Crystal	System	Theory	Remark	Result
amorphous InGaZnO4 of low density (5.24 g/cm³)	O vacancy holding one H (charge 0; as H on metal; the missing O was bonded to 1 In, 1 Ga and 1 Zn; nearest metals Ga at 1.7 Å, Zn at 1.9 Å, Zn at 2.9 Å, In at 3.1 Å and In at 3.6 Å)	LAK on r2SCAN geometries	not checked against measurements; a learned potential made the glass; it may ionize in a larger cell	standard deviation of the full EPR spectrum due to In, Ga and H hyperfine splittings 462.8 mT; rms EPR linewidth ΔB_rms (whole pattern, In, Ga and H hyperfine structure, top-contributing nucleus left out) 43.1 mT; spin participation ratio (as a fraction of a cell of about 170 atoms) 0.043
amorphous In-Zn mixed oxide with a molar In-to-Zn ratio of 1:2	O vacancy holding one H (charge 0; as H on metal; the missing O was bonded to 1 In and 3 Zn; nearest metals Zn at 2.0 Å, Zn at 2.2 Å, Zn at 2.3 Å, In at 2.4 Å and Zn at 2.7 Å)	LAK on r2SCAN geometries	not checked against measurements; a learned potential made the glass; it may ionize in a larger cell; this form is never the stable one in HSE06	standard deviation of the full EPR spectrum due to In, Ga and H hyperfine splittings 4.9 mT; rms EPR linewidth ΔB_rms (whole pattern, In, Ga and H hyperfine structure, top-contributing nucleus left out) 4.3 mT; spin participation ratio (as a fraction of a cell of about 160 atoms) 0.050
Ga2O3 in the amorphous phase	O vacancy (charge +1; the missing O was bonded to 3 Ga; nearest metals Ga at 1.8 Å, Ga at 2.1 Å, Ga at 3.0 Å, Ga at 3.2 Å and Ga at 3.3 Å)	r²SCAN	not checked against measurements; a learned potential made the glass; this form is never the stable one in HSE06	standard deviation of the full EPR spectrum due to In, Ga and H hyperfine splittings 135.3 mT; rms EPR linewidth ΔB_rms (whole pattern, In, Ga and H hyperfine structure, top-contributing nucleus left out) 2.6 mT; spin participation ratio (as a fraction of a cell of about 180 atoms) 0.020
amorphous Ga-Zn oxide (Ga:Zn = 1:1)	O vacancy (charge +1; the missing O was bonded to 1 Ga and 3 Zn; nearest metals Zn at 1.6 Å, Zn at 1.7 Å, Zn at 2.4 Å, Ga at 3.1 Å and Ga at 3.3 Å)	HSE06 on r2SCAN geometries	not checked against measurements; a learned potential made the glass; this form is never the stable one in HSE06	standard deviation of the full EPR spectrum due to In, Ga and H hyperfine splittings 2.1 mT; rms EPR linewidth ΔB_rms (whole pattern, In, Ga and H hyperfine structure, top-contributing nucleus left out) 1.5 mT; spin participation ratio (as a fraction of a cell of about 160 atoms) 0.042
amorphous In-Ga-Zn oxide (In:Ga:Zn = 3:1:2)	O vacancy (charge +1; the missing O was bonded to 1 In, 1 Ga and 2 Zn; nearest metals In at 1.8 Å, Zn at 2.2 Å, Zn at 2.6 Å, Ga at 3.0 Å and Ga at 3.6 Å)	r²SCAN	not checked against measurements; a learned potential made the glass; this form is never the stable one in HSE06	standard deviation of the full EPR spectrum due to In, Ga and H hyperfine splittings 482.1 mT; rms EPR linewidth ΔB_rms (whole pattern, In, Ga and H hyperfine structure, top-contributing nucleus left out) 12.3 mT; spin participation ratio (as a fraction of a cell of about 170 atoms) 0.037
amorphous mixed oxide of indium, gallium and zinc in the atomic proportions 1:3:6	O vacancy (charge +1; the missing O was bonded to 3 In and 1 Zn; nearest metals In at 2.3 Å, Zn at 2.5 Å, In at 2.5 Å, In at 2.6 Å and In at 3.0 Å)	r²SCAN	not checked against measurements; a learned potential made the glass; it may ionize in a larger cell; this form is never the stable one in HSE06	standard deviation of the full EPR spectrum due to In, Ga and H hyperfine splittings 312.9 mT; rms EPR linewidth ΔB_rms (whole pattern, In, Ga and H hyperfine structure, top-contributing nucleus left out) 45.3 mT; spin participation ratio (as a fraction of a cell of about 150 atoms) 0.080
amorphous In-Ga mixed oxide with a molar In-to-Ga ratio of 1:5	interstitial H (charge 0; as H on metal; nearest metals Ga at 2.2 Å, Ga at 2.9 Å, In at 3.1 Å, Ga at 3.3 Å and Ga at 3.3 Å)	r²SCAN	not checked against measurements; a learned potential made the glass; the structure isn't a minimum in HSE06; this form is never the stable one in HSE06	standard deviation of the full EPR spectrum due to In, Ga and H hyperfine splittings 24.4 mT; rms EPR linewidth ΔB_rms (whole pattern, In, Ga and H hyperfine structure, top-contributing nucleus left out) 5.9 mT; spin participation ratio (as a fraction of a cell of about 180 atoms) 0.014
amorphous mixed oxide of indium, gallium and zinc in the atomic proportions 1:3:2	O vacancy holding one H (charge 0; as H on metal; the missing O was bonded to 2 Ga and 1 Zn; nearest metals Ga at 1.6 Å, Ga at 1.9 Å, Zn at 2.2 Å, Ga at 3.2 Å and Ga at 3.3 Å)	r²SCAN	not checked against measurements; a learned potential made the glass; this form is never the stable one in HSE06	standard deviation of the full EPR spectrum due to In, Ga and H hyperfine splittings 87.7 mT; rms EPR linewidth ΔB_rms (whole pattern, In, Ga and H hyperfine structure, top-contributing nucleus left out) 9.1 mT; spin participation ratio (as a fraction of a cell of about 170 atoms) 0.038
amorphous In-Ga mixed oxide with a molar In-to-Ga ratio of 2:1	O vacancy (charge +1; the missing O was bonded to 2 In and 2 Ga; nearest metals In at 1.8 Å, Ga at 2.0 Å, In at 2.3 Å, Ga at 2.8 Å and Ga at 3.4 Å)	LAK on r2SCAN geometries	not checked against measurements; a learned potential made the glass; it may ionize in a larger cell; this form is never the stable one in HSE06	standard deviation of the full EPR spectrum due to In, Ga and H hyperfine splittings 305.0 mT; rms EPR linewidth ΔB_rms (whole pattern, In, Ga and H hyperfine structure, top-contributing nucleus left out) 42.2 mT; spin participation ratio (as a fraction of a cell of about 180 atoms) 0.054
amorphous Ga-Zn oxide (Ga:Zn = 1:2)	O vacancy holding one H (charge 0; as H on metal; the missing O was bonded to 1 Ga and 3 Zn; nearest metals Ga at 1.8 Å, Zn at 2.1 Å, Zn at 2.2 Å, Zn at 3.0 Å and Ga at 3.3 Å)	r²SCAN	not checked against measurements; a learned potential made the glass; this form is never the stable one in HSE06	standard deviation of the full EPR spectrum due to In, Ga and H hyperfine splittings 4.1 mT; rms EPR linewidth ΔB_rms (whole pattern, In, Ga and H hyperfine structure, top-contributing nucleus left out) 2.6 mT; spin participation ratio (as a fraction of a cell of about 160 atoms) 0.039
amorphous In-Ga mixed oxide with a molar In-to-Ga ratio of 1:1	O vacancy (charge +1; the missing O was bonded to 1 In and 2 Ga; nearest metals Ga at 1.8 Å, Ga at 1.9 Å, In at 2.3 Å, In at 3.5 Å and Ga at 3.6 Å)	r²SCAN	not checked against measurements; a learned potential made the glass; this form is never the stable one in HSE06	standard deviation of the full EPR spectrum due to In, Ga and H hyperfine splittings 48.5 mT; rms EPR linewidth ΔB_rms (whole pattern, In, Ga and H hyperfine structure, top-contributing nucleus left out) 22.3 mT; spin participation ratio (as a fraction of a cell of about 180 atoms) 0.050
amorphous In-Ga-Zn oxide (In:Ga:Zn = 5:1:6)	interstitial H (charge 0; as H on metal; nearest metals Zn at 1.7 Å, Zn at 2.0 Å, Zn at 2.5 Å, In at 2.6 Å and Zn at 3.0 Å)	LAK on r2SCAN geometries	not checked against measurements; a learned potential made the glass; the structure isn't a minimum in HSE06; this form is never the stable one in HSE06	standard deviation of the full EPR spectrum due to In, Ga and H hyperfine splittings 13.6 mT; rms EPR linewidth ΔB_rms (whole pattern, In, Ga and H hyperfine structure, top-contributing nucleus left out) 8.4 mT; spin participation ratio (as a fraction of a cell of about 160 atoms) 0.057
amorphous In-Zn oxide (In:Zn = 1:5)	O vacancy holding two H (charge +1; as two H on metals; the missing O was bonded to 4 Zn; nearest metals Zn at 1.8 Å, Zn at 1.9 Å, Zn at 2.3 Å, Zn at 2.4 Å and Zn at 3.1 Å)	LAK on r2SCAN geometries	not checked against measurements; a learned potential made the glass; the structure isn't a minimum in HSE06; this form is never the stable one in HSE06	standard deviation of the full EPR spectrum due to In, Ga and H hyperfine splittings 9.9 mT; rms EPR linewidth ΔB_rms (whole pattern, In, Ga and H hyperfine structure, top-contributing nucleus left out) 5.9 mT; spin participation ratio (as a fraction of a cell of about 150 atoms) 0.086
amorphous In-Ga-Zn oxide (In:Ga:Zn = 3:1:1)	O vacancy (charge +1; the missing O was bonded to 4 In; nearest metals In at 2.2 Å, In at 2.2 Å, In at 2.3 Å, In at 2.3 Å and Ga at 3.8 Å)	r²SCAN	not checked against measurements; a learned potential made the glass; it may ionize in a larger cell; this form is never the stable one in HSE06	standard deviation of the full EPR spectrum due to In, Ga and H hyperfine splittings 397.0 mT; rms EPR linewidth ΔB_rms (whole pattern, In, Ga and H hyperfine structure, top-contributing nucleus left out) 20.6 mT; spin participation ratio (as a fraction of a cell of about 170 atoms) 0.040
amorphous Ga-Zn oxide (Ga:Zn = 2:1)	O vacancy (charge +1; the missing O was bonded to 2 Ga and 1 Zn; nearest metals Ga at 1.5 Å, Zn at 2.3 Å, Ga at 2.4 Å, Ga at 3.0 Å and Ga at 3.1 Å)	r²SCAN	not checked against measurements; a learned potential made the glass; this form is never the stable one in HSE06	standard deviation of the full EPR spectrum due to In, Ga and H hyperfine splittings 125.3 mT; rms EPR linewidth ΔB_rms (whole pattern, In, Ga and H hyperfine structure, top-contributing nucleus left out) 3.7 mT; spin participation ratio (as a fraction of a cell of about 170 atoms) 0.030
amorphous Ga-Zn mixed oxide with a molar Ga-to-Zn ratio of 1:5	O vacancy holding two H (charge +1; as two H on metals; the missing O was bonded to 2 Ga and 1 Zn; nearest metals Ga at 1.7 Å, Zn at 1.8 Å, Ga at 2.9 Å, Zn at 3.5 Å and Zn at 3.5 Å)	r²SCAN	not checked against measurements; a learned potential made the glass; this form is never the stable one in HSE06	standard deviation of the full EPR spectrum due to In, Ga and H hyperfine splittings 14.9 mT; rms EPR linewidth ΔB_rms (whole pattern, In, Ga and H hyperfine structure, top-contributing nucleus left out) 1.6 mT; spin participation ratio (as a fraction of a cell of about 150 atoms) 0.046
amorphous mixed oxide of indium, gallium and zinc in the atomic proportions 5:1:3	O vacancy (charge +1; the missing O was bonded to 3 In and 1 Zn; nearest metals Zn at 1.8 Å, In at 2.1 Å, In at 2.2 Å, In at 2.8 Å and Zn at 3.0 Å)	r²SCAN	not checked against measurements; a learned potential made the glass; it may ionize in a larger cell; this form is never the stable one in HSE06	standard deviation of the full EPR spectrum due to In, Ga and H hyperfine splittings 158.2 mT; rms EPR linewidth ΔB_rms (whole pattern, In, Ga and H hyperfine structure, top-contributing nucleus left out) 44.6 mT; spin participation ratio (as a fraction of a cell of about 170 atoms) 0.108
amorphous In-Ga mixed oxide with a molar In-to-Ga ratio of 1:2	O vacancy (charge +1; the missing O was bonded to 2 In and 2 Ga; nearest metals Ga at 1.8 Å, In at 2.1 Å, In at 2.2 Å, Ga at 2.5 Å and Ga at 3.8 Å)	HSE06 on r2SCAN geometries	not checked against measurements; a learned potential made the glass; this form is never the stable one in HSE06	standard deviation of the full EPR spectrum due to In, Ga and H hyperfine splittings 68.8 mT; rms EPR linewidth ΔB_rms (whole pattern, In, Ga and H hyperfine structure, top-contributing nucleus left out) 33.8 mT; spin participation ratio (as a fraction of a cell of about 180 atoms) 0.039
amorphous In-Zn mixed oxide with a molar In-to-Zn ratio of 2:1	O vacancy holding one H (charge 0; as H on metal; the missing O was bonded to 2 In and 1 Zn; nearest metals In at 2.0 Å, In at 2.0 Å, Zn at 3.0 Å, Zn at 3.3 Å and In at 3.7 Å)	HSE06 on r2SCAN geometries	not checked against measurements; a learned potential made the glass; it may ionize in a larger cell; this form is never the stable one in HSE06	standard deviation of the full EPR spectrum due to In, Ga and H hyperfine splittings 482.5 mT; rms EPR linewidth ΔB_rms (whole pattern, In, Ga and H hyperfine structure, top-contributing nucleus left out) 40.2 mT; spin participation ratio (as a fraction of a cell of about 170 atoms) 0.029
amorphous Ga-Zn mixed oxide with a molar Ga-to-Zn ratio of 5:1	O vacancy (charge +1; the missing O was bonded to 2 Ga and 1 Zn; nearest metals Ga at 1.7 Å, Ga at 2.5 Å, Zn at 2.8 Å, Ga at 3.4 Å and Ga at 3.6 Å)	HSE06 on r2SCAN geometries	not checked against measurements; a learned potential made the glass; it may ionize in a larger cell; this form is never the stable one in HSE06	standard deviation of the full EPR spectrum due to In, Ga and H hyperfine splittings 75.7 mT; rms EPR linewidth ΔB_rms (whole pattern, In, Ga and H hyperfine structure, top-contributing nucleus left out) 30.8 mT; spin participation ratio (as a fraction of a cell of about 170 atoms) 0.051
amorphous mixed oxide of indium, gallium and zinc in the atomic proportions 10:1:1	O vacancy (charge +1; the missing O was bonded to 3 In and 1 Ga; nearest metals Ga at 1.9 Å, In at 2.3 Å, In at 2.5 Å, In at 2.8 Å and In at 3.5 Å)	HSE06 on r2SCAN geometries	not checked against measurements; a learned potential made the glass; this form is never the stable one in HSE06	standard deviation of the full EPR spectrum due to In, Ga and H hyperfine splittings 60.0 mT; rms EPR linewidth ΔB_rms (whole pattern, In, Ga and H hyperfine structure, top-contributing nucleus left out) 29.4 mT; spin participation ratio (as a fraction of a cell of about 180 atoms) 0.046
amorphous In-Ga-Zn oxide (In:Ga:Zn = 1:2:1)	O vacancy holding one H (charge 0; as H on metal; the missing O was bonded to 2 In and 1 Ga; nearest metals Zn at 1.7 Å, Ga at 1.9 Å, In at 2.4 Å, In at 2.5 Å and In at 3.8 Å)	r²SCAN	not checked against measurements; a learned potential made the glass; it may ionize in a larger cell; this form is never the stable one in HSE06	standard deviation of the full EPR spectrum due to In, Ga and H hyperfine splittings 220.8 mT; rms EPR linewidth ΔB_rms (whole pattern, In, Ga and H hyperfine structure, top-contributing nucleus left out) 103.3 mT; spin participation ratio (as a fraction of a cell of about 170 atoms) 0.041
amorphous In-Zn oxide (In:Zn = 1:1)	O vacancy (charge +1; the missing O was bonded to 2 In and 3 Zn; nearest metals Zn at 1.9 Å, In at 2.2 Å, Zn at 2.4 Å, Zn at 2.6 Å and In at 2.6 Å)	HSE06 on r2SCAN geometries	not checked against measurements; a learned potential made the glass; it may ionize in a larger cell; this form is never the stable one in HSE06	standard deviation of the full EPR spectrum due to In, Ga and H hyperfine splittings 197.8 mT; rms EPR linewidth ΔB_rms (whole pattern, In, Ga and H hyperfine structure, top-contributing nucleus left out) 15.8 mT; spin participation ratio (as a fraction of a cell of about 160 atoms) 0.068
amorphous mixed oxide of indium, gallium and zinc in the atomic proportions 2:1:2	O vacancy (charge +1; the missing O was bonded to 2 In and 2 Zn; nearest metals In at 2.3 Å, In at 2.3 Å, Zn at 2.7 Å, Zn at 3.1 Å and In at 3.7 Å)	r²SCAN	not checked against measurements; a learned potential made the glass; it may ionize in a larger cell; this form is never the stable one in HSE06	standard deviation of the full EPR spectrum due to In, Ga and H hyperfine splittings 379.6 mT; rms EPR linewidth ΔB_rms (whole pattern, In, Ga and H hyperfine structure, top-contributing nucleus left out) 55.6 mT; spin participation ratio (as a fraction of a cell of about 160 atoms) 0.069